Relaxed structures from a DFT study of B on Si's site at the Si core of the 90° Shockley partial in SiC (F-43m)

They can include metastable forms and reference structures, such as a clean host or a free molecule. Learned potentials proposed many of the starting structures, and made any amorphous part.

The defect in the dipole's cell (BC288Si287, charge -1), relaxed in r2SCAN:
576
Lattice="15.0888 -15.1411 0.0158 16.9147 15.1411 -0.0209 0 0 12.3218" pbc="T T T"
Si 17.442 -12.275 0.018
C 12.052 -10.416 0.011
C 17.384 -10.39 0.009
Si 13.835 -9.779 0.011
Si 19.141 -9.745 0.008
C 8.445 -7.872 0.018
C 13.825 -7.886 0.007
Si 15.61 -7.255 0.005
Si 10.248 -7.24 0.006
C 20.928 -5.383 0.004
Si 22.701 -4.791 0.021
Si 6.658 -4.611 0.013
C 22.755 -2.902 0.021
C 27.844 -2.923 0.005
C 6.657 -2.665 0.01
Si 2.875 -2.173 0.014
C 2.557 -0.296 0.014
C 5.792 2.177 0.01
C 27.262 2.158 0.005
Si 29.039 2.829 -0.006
C 12.831 4.719 -0.002
C 18.15 4.74 -0.003
C 23.546 4.691 0.028
Si 25.35 5.34 0.005
Si 9.322 5.352 -0.009
Si 14.604 5.353 -0.002
Si 19.95 5.37 0.003
C 9.33 7.218 -0.002
C 14.626 7.239 0.002
C 19.978 7.276 0.001
Si 11.096 7.834 0.018
Si 16.395 7.883 -0.002
Si 21.774 7.926 0.006
C 11.079 9.703 0.045
C 16.364 9.772 -0.006
C 21.771 9.846 -0.003
Si 12.826 10.347 0.003
Si 18.132 10.416 -0.007
C 18.03 12.303 -0.016
Si 14.47 12.905 -0.019
B 5.58 0.572 0.068
Si 23.54 2.763 0.063
Si 24.524 -2.327 0.168
C 25.055 -0.501 0.605
C 26.589 -0.496 1.316
C 13.044 -12.936 1.548
C 20.017 -10.367 1.538
C 11.134 -7.89 1.55
C 16.491 -7.884 1.546
C 21.772 -7.887 1.539
Si 12.934 -7.256 1.548
Si 18.262 -7.252 1.545
Si 23.543 -7.304 1.549
C 12.975 -5.358 1.546
C 18.295 -5.37 1.541
C 7.566 -5.275 1.55
Si 20.069 -4.755 1.543
Si 9.392 -4.672 1.531
Si 14.778 -4.732 1.543
C 20.153 -2.869 1.536
C 3.845 -2.784 1.546
C 9.466 -2.777 1.504
C 14.887 -2.842 1.541
Si 11.334 -2.173 1.528
Si 16.698 -2.207 1.533
Si 5.636 -2.036 1.519
C 22.171 -0.38 1.486
C 11.608 -0.298 1.509
C 16.93 -0.32 1.518
C 5.215 -0.172 1.455
Si 13.414 0.32 1.518
Si 18.754 0.312 1.493
Si 30.167 0.31 1.513
Si 3.407 0.353 1.546
Si 8.185 0.442 1.548
C 3.225 2.242 1.542
C 13.609 2.205 1.528
C 18.953 2.203 1.523
C 8.401 2.319 1.523
Si 15.396 2.84 1.529
Si 20.788 2.811 1.53
Si 4.96 2.901 1.538
Si 10.149 2.878 1.527
C 15.481 4.729 1.536
C 20.844 4.719 1.54
C 26.241 4.67 1.539
C 10.203 4.752 1.533
Si 6.685 5.392 1.517
Si 11.967 5.354 1.54
Si 17.265 5.369 1.536
C 17.29 7.261 1.538
C 22.671 7.27 1.548
Si 13.74 7.861 1.544
Si 19.075 7.904 1.538
C 13.713 9.741 1.546
C 19.052 9.8 1.533
Si 15.463 10.392 1.534
Si 20.838 10.466 1.533
C 15.37 12.278 1.523
Si 17.11 12.933 1.523
C 16.875 14.823 1.521
Si 14.807 -12.296 1.553
C 14.734 -10.406 1.551
Si 11.131 -9.804 1.553
Si 16.502 -9.77 1.552
Si 7.548 -7.211 1.558
C 23.543 -5.452 1.556
Si 25.292 -4.845 1.622
Si 21.926 -2.273 1.55
Si 26.966 -2.333 1.553
Si 26.265 2.731 1.552
Si 22.652 5.343 1.565
C 11.982 7.224 1.552
C 25.265 -3 1.712
C 24.379 2.111 1.655
Si 23.918 0.234 1.867
Si 8.607 -2.093 3.048
C 9.118 -0.288 3.033
C 19.544 -0.334 3.049
C 29.274 -0.337 3.014
Si 21.337 0.271 3.014
Si 27.4 0.264 2.964
Si 6.107 0.503 3.034
Si 7.557 2.974 3.049
C 15.702 -12.926 3.094
Si 17.452 -12.283 3.101
C 12.048 -10.424 3.091
C 17.387 -10.398 3.093
Si 13.833 -9.784 3.09
Si 19.145 -9.764 3.089
C 8.443 -7.875 3.096
C 13.826 -7.89 3.087
C 19.131 -7.889 3.085
Si 15.61 -7.257 3.086
Si 20.895 -7.277 3.082
Si 10.243 -7.234 3.09
C 15.652 -5.368 3.082
C 20.906 -5.417 3.083
C 10.272 -5.319 3.085
Si 22.672 -4.849 3.089
Si 12.09 -4.708 3.086
Si 17.436 -4.737 3.081
Si 6.656 -4.6 3.085
C 22.679 -3.021 3.086
C 27.849 -2.906 3.101
C 12.18 -2.811 3.09
C 17.54 -2.849 3.074
C 6.649 -2.62 3.077
Si 2.878 -2.185 3.083
Si 14.022 -2.198 3.08
Si 19.328 -2.223 3.072
C 2.605 -0.303 3.094
C 14.249 -0.312 3.073
Si 0.814 0.324 3.077
Si 10.829 0.346 3.083
Si 16.074 0.321 3.063
C 10.999 2.229 3.067
C 16.267 2.209 3.066
C 21.653 2.161 3.092
C 27.238 2.164 3.065
C 5.821 2.358 3.073
Si 12.766 2.844 3.072
Si 18.072 2.842 3.065
Si 29.029 2.818 3.063
C 12.838 4.727 3.08
C 18.152 4.737 3.073
C 23.542 4.689 3.127
C 7.569 4.822 3.061
Si 25.35 5.337 3.086
Si 9.338 5.387 3.071
Si 14.608 5.357 3.077
Si 19.951 5.366 3.079
C 9.339 7.245 3.079
C 14.627 7.241 3.082
C 19.978 7.273 3.078
Si 11.106 7.838 3.098
Si 16.395 7.883 3.078
Si 21.774 7.924 3.083
C 11.093 9.694 3.126
C 16.363 9.771 3.074
C 21.769 9.848 3.073
Si 12.828 10.354 3.092
Si 18.13 10.413 3.071
C 18.031 12.3 3.062
Si 14.467 12.915 3.055
Si 23.528 2.764 3.183
Si 24.359 -2.35 3.264
C 23.845 -0.513 3.728
C 22.304 -0.5 4.4
Si 8.131 0.511 4.354
C 26.733 -0.381 4.549
C 13.033 -12.94 4.625
Si 14.805 -12.302 4.632
C 14.732 -10.412 4.631
C 20.027 -10.368 4.637
Si 11.149 -9.783 4.632
Si 16.502 -9.775 4.632
C 11.144 -7.879 4.627
C 16.49 -7.888 4.627
C 21.775 -7.874 4.627
Si 12.939 -7.252 4.625
Si 18.261 -7.257 4.625
Si 23.547 -7.289 4.636
Si 7.544 -7.216 4.634
C 12.981 -5.357 4.62
C 18.292 -5.377 4.622
C 23.547 -5.431 4.642
C 7.551 -5.283 4.629
Si 20.064 -4.767 4.621
Si 9.374 -4.661 4.631
Si 14.781 -4.731 4.619
C 20.14 -2.892 4.616
C 3.815 -2.82 4.621
C 14.893 -2.842 4.613
C 9.414 -2.744 4.637
Si 21.909 -2.329 4.608
Si 26.962 -2.274 4.631
Si 11.306 -2.153 4.644
Si 16.7 -2.205 4.612
Si 5.587 -2.117 4.616
C 5.207 -0.264 4.621
C 16.925 -0.318 4.601
Si 3.452 0.339 4.628
Si 13.429 0.331 4.635
Si 18.732 0.317 4.591
Si 30.153 0.308 4.574
C 3.251 2.231 4.624
C 13.629 2.216 4.613
C 18.94 2.208 4.609
C 8.431 2.341 4.581
Si 15.412 2.844 4.61
Si 20.768 2.825 4.616
Si 26.335 2.81 4.637
Si 4.981 2.894 4.622
Si 10.185 2.902 4.605
C 15.488 4.733 4.616
C 20.835 4.726 4.624
C 26.276 4.715 4.622
C 10.213 4.769 4.61
Si 6.692 5.406 4.606
Si 11.979 5.366 4.623
Si 17.269 5.367 4.615
Si 22.644 5.351 4.647
C 11.988 7.234 4.636
C 17.289 7.258 4.617
C 22.664 7.27 4.628
Si 13.747 7.865 4.624
Si 19.071 7.895 4.618
C 13.719 9.741 4.625
C 19.042 9.787 4.612
Si 15.466 10.397 4.614
Si 20.822 10.438 4.612
C 15.374 12.287 4.601
Si 17.117 12.934 4.602
C 16.887 14.825 4.591
Si 25.303 -4.83 4.681
C 25.28 -2.976 4.738
C 11.6 -0.274 4.674
C 24.552 2.145 4.74
Si 24.987 0.26 4.953
C 7.823 -0.285 6.032
Si 21.51 0.263 6.043
Si 19.34 -2.22 6.147
Si 8.33 -2.135 6.11
C 14.306 -0.316 6.147
C 19.631 -0.335 6.093
C 29.361 -0.34 6.129
Si 16.093 0.322 6.141
Si 27.567 0.264 6.083
C 21.684 2.163 6.134
Si 7.583 2.939 6.123
C 7.573 4.796 6.14
Si 9.341 5.385 6.149
C 18.04 12.306 6.147
Si 14.476 12.908 6.143
C 15.709 -12.926 6.173
Si 17.462 -12.288 6.175
C 12.053 -10.419 6.172
C 17.393 -10.399 6.172
Si 13.836 -9.781 6.171
Si 19.149 -9.75 6.169
C 8.442 -7.871 6.177
C 13.827 -7.888 6.166
C 19.138 -7.872 6.167
Si 15.611 -7.255 6.166
Si 20.906 -7.253 6.165
Si 10.245 -7.24 6.166
C 15.653 -5.366 6.161
C 20.929 -5.379 6.167
C 10.281 -5.333 6.155
Si 22.702 -4.788 6.181
Si 6.605 -4.677 6.172
Si 12.099 -4.719 6.158
Si 17.437 -4.734 6.16
C 22.755 -2.901 6.182
C 27.849 -2.917 6.167
C 6.53 -2.791 6.169
C 12.209 -2.83 6.151
C 17.545 -2.844 6.153
Si 2.889 -2.185 6.171
Si 14.042 -2.199 6.153
C 2.643 -0.299 6.192
Si 0.827 0.323 6.165
Si 6.05 0.358 6.178
C 16.274 2.212 6.152
C 27.263 2.159 6.166
C 5.871 2.255 6.156
C 11.068 2.343 6.153
Si 18.073 2.846 6.15
Si 23.539 2.763 6.224
Si 29.041 2.828 6.156
Si 12.819 2.893 6.155
C 18.15 4.737 6.158
C 23.545 4.69 6.188
C 12.865 4.762 6.163
Si 25.348 5.34 6.165
Si 14.626 5.376 6.16
Si 19.947 5.362 6.163
C 9.34 7.241 6.158
C 14.637 7.255 6.164
C 19.967 7.26 6.162
Si 11.104 7.848 6.178
Si 16.402 7.891 6.158
Si 21.757 7.9 6.167
C 11.084 9.713 6.206
C 16.368 9.778 6.156
C 21.735 9.8 6.157
Si 12.831 10.353 6.165
Si 18.134 10.417 6.153
Si 24.525 -2.325 6.329
Si 10.91 0.494 6.276
C 25.054 -0.5 6.766
Si 8.818 0.508 7.364
C 26.588 -0.495 7.476
C 9.427 -2.734 7.618
C 22.169 -0.379 7.646
C 8.445 2.323 7.646
C 13.05 -12.936 7.708
Si 14.814 -12.297 7.712
C 14.737 -10.408 7.71
C 20.03 -10.373 7.701
Si 11.131 -9.805 7.712
Si 16.505 -9.772 7.709
C 11.135 -7.893 7.706
C 16.492 -7.885 7.706
C 21.774 -7.88 7.703
Si 12.935 -7.259 7.705
Si 18.263 -7.253 7.706
Si 23.546 -7.297 7.711
Si 7.547 -7.216 7.722
C 12.98 -5.363 7.699
C 18.296 -5.369 7.702
C 23.544 -5.447 7.719
C 7.555 -5.281 7.712
Si 20.07 -4.753 7.706
Si 9.379 -4.659 7.672
Si 14.781 -4.733 7.699
C 20.152 -2.867 7.697
C 3.835 -2.803 7.721
C 14.896 -2.842 7.694
Si 21.926 -2.272 7.712
Si 26.967 -2.331 7.714
Si 11.354 -2.158 7.674
Si 16.705 -2.204 7.691
Si 5.625 -2.126 7.741
C 11.771 -0.306 7.717
C 16.945 -0.317 7.675
Si 3.501 0.349 7.738
Si 13.509 0.322 7.701
Si 18.762 0.314 7.652
Si 30.18 0.312 7.673
C 3.261 2.232 7.703
C 13.644 2.216 7.696
C 18.956 2.204 7.685
Si 26.264 2.731 7.712
Si 15.419 2.848 7.696
Si 20.79 2.811 7.692
Si 4.989 2.893 7.691
Si 10.196 2.942 7.686
C 15.493 4.737 7.7
C 20.843 4.717 7.702
C 26.24 4.671 7.7
C 10.217 4.793 7.699
Si 22.651 5.34 7.728
Si 6.694 5.402 7.678
Si 11.986 5.376 7.702
Si 17.272 5.372 7.699
C 11.99 7.241 7.715
C 17.292 7.263 7.7
C 22.668 7.264 7.711
Si 13.749 7.872 7.706
Si 19.073 7.9 7.7
C 13.718 9.75 7.708
C 19.047 9.796 7.697
Si 15.468 10.398 7.697
Si 20.83 10.445 7.698
C 15.378 12.284 7.686
Si 17.121 12.935 7.686
C 16.901 14.825 7.682
Si 25.294 -4.841 7.784
C 5.352 -0.244 7.819
C 24.378 2.112 7.816
C 25.265 -2.997 7.874
Si 23.917 0.235 8.027
C 9.12 -0.27 9.067
Si 27.399 0.264 9.122
C 12.048 -10.424 9.249
C 17.39 -10.399 9.25
Si 13.833 -9.784 9.248
Si 19.147 -9.764 9.247
C 13.826 -7.89 9.245
C 19.131 -7.89 9.246
Si 15.61 -7.257 9.244
Si 20.895 -7.278 9.245
Si 10.245 -7.235 9.242
C 15.651 -5.367 9.241
C 20.905 -5.418 9.246
C 10.276 -5.32 9.224
Si 12.098 -4.717 9.235
Si 17.435 -4.735 9.241
C 22.678 -3.021 9.248
C 12.201 -2.827 9.228
C 17.541 -2.847 9.236
Si 14.044 -2.198 9.234
Si 19.328 -2.221 9.235
Si 8.63 -2.096 9.195
C 14.317 -0.315 9.25
C 19.546 -0.332 9.214
C 29.273 -0.337 9.167
Si 0.831 0.327 9.239
Si 10.891 0.332 9.22
Si 16.109 0.321 9.234
Si 21.338 0.272 9.177
C 11.007 2.23 9.219
C 16.279 2.211 9.235
C 27.238 2.164 9.224
Si 12.778 2.847 9.232
Si 18.08 2.844 9.231
Si 29.029 2.819 9.221
Si 7.574 2.946 9.194
C 12.841 4.73 9.241
C 18.156 4.74 9.237
C 7.574 4.802 9.211
Si 25.35 5.337 9.248
Si 9.336 5.392 9.235
Si 14.612 5.36 9.239
Si 19.954 5.368 9.242
C 9.337 7.248 9.243
C 14.63 7.243 9.244
C 19.98 7.275 9.24
Si 16.398 7.886 9.24
Si 21.776 7.924 9.247
C 16.367 9.775 9.238
C 21.773 9.848 9.239
Si 18.135 10.417 9.237
C 18.041 12.306 9.23
Si 14.467 12.916 9.216
C 15.71 -12.925 9.252
Si 17.459 -12.282 9.256
C 8.444 -7.875 9.258
Si 22.671 -4.849 9.252
Si 6.664 -4.607 9.263
C 27.849 -2.905 9.262
C 6.663 -2.633 9.269
Si 2.891 -2.184 9.26
C 2.647 -0.296 9.266
C 21.653 2.162 9.255
C 5.83 2.344 9.25
Si 23.528 2.764 9.345
C 23.543 4.69 9.289
Si 11.106 7.84 9.261
C 11.092 9.695 9.288
Si 12.828 10.354 9.254
Si 24.358 -2.35 9.426
Si 6.062 0.506 9.468
C 23.844 -0.513 9.89
Si 8.219 0.491 10.506
C 22.303 -0.501 10.562
C 26.731 -0.382 10.707
Si 30.144 0.308 10.727
C 8.405 2.328 10.727
C 16.87 14.825 10.736
C 13.03 -12.939 10.782
Si 14.801 -12.299 10.789
C 14.73 -10.409 10.79
C 20.021 -10.367 10.799
Si 11.149 -9.781 10.791
Si 16.499 -9.772 10.789
C 11.144 -7.877 10.785
C 16.488 -7.886 10.786
C 21.775 -7.888 10.787
Si 12.939 -7.252 10.785
Si 18.259 -7.256 10.784
Si 23.544 -7.295 10.8
Si 7.549 -7.212 10.8
C 12.981 -5.359 10.778
C 18.29 -5.376 10.782
C 23.545 -5.436 10.805
C 7.569 -5.278 10.795
Si 20.062 -4.767 10.783
Si 25.301 -4.833 10.843
Si 9.396 -4.674 10.774
Si 14.782 -4.732 10.78
C 20.138 -2.892 10.779
C 3.847 -2.788 10.799
C 9.475 -2.779 10.755
C 14.895 -2.844 10.777
Si 21.908 -2.329 10.77
Si 26.96 -2.275 10.791
Si 11.345 -2.182 10.774
Si 16.702 -2.205 10.777
Si 5.631 -2.06 10.845
C 11.637 -0.304 10.789
C 16.936 -0.318 10.778
Si 13.445 0.32 10.781
Si 18.738 0.317 10.761
Si 3.422 0.36 10.836
C 3.235 2.244 10.788
C 13.617 2.207 10.775
C 18.943 2.209 10.775
Si 15.405 2.841 10.774
Si 20.77 2.827 10.78
Si 26.335 2.81 10.798
Si 4.967 2.904 10.793
Si 10.16 2.886 10.757
C 15.485 4.731 10.779
C 20.838 4.73 10.787
C 26.276 4.715 10.783
C 10.203 4.753 10.769
Si 6.692 5.387 10.765
Si 11.968 5.354 10.783
Si 17.268 5.369 10.778
Si 22.646 5.355 10.81
C 11.982 7.224 10.797
C 17.292 7.261 10.779
C 22.669 7.277 10.792
Si 13.742 7.859 10.786
Si 19.077 7.903 10.78
C 13.717 9.736 10.787
C 19.054 9.8 10.776
Si 15.464 10.394 10.776
Si 20.84 10.461 10.779
C 15.369 12.284 10.762
Si 17.111 12.935 10.763
C 25.279 -2.979 10.899
C 24.552 2.145 10.901
C 5.229 -0.181 11.007
Si 24.986 0.26 11.113
C 8.867 -0.225 12.186
Si 21.51 0.263 12.207
Si 27.564 0.263 12.242
C 15.693 -12.923 12.331
C 19.134 -7.87 12.326
Si 20.905 -7.258 12.325
C 15.65 -5.365 12.324
C 10.285 -5.336 12.317
Si 12.101 -4.721 12.321
Si 17.436 -4.735 12.322
C 12.21 -2.833 12.316
C 17.543 -2.845 12.318
Si 14.037 -2.204 12.317
Si 19.339 -2.22 12.31
Si 8.569 -2.093 12.284
C 14.279 -0.321 12.317
C 19.632 -0.336 12.26
C 29.355 -0.341 12.286
Si 0.781 0.324 12.316
Si 16.078 0.319 12.309
Si 10.728 0.351 12.291
C 10.972 2.227 12.302
C 16.265 2.209 12.314
C 21.685 2.163 12.296
Si 12.752 2.836 12.312
Si 18.069 2.846 12.312
Si 7.535 2.868 12.301
C 7.548 4.749 12.301
